HSE run on Co4NiPtAl6 (C2/m) (remark: doubtful) finished: E_mix (ref. Co₂PtAl₃ and Co₂NiAl₃, both Cmmm) = -67.26 meV per atom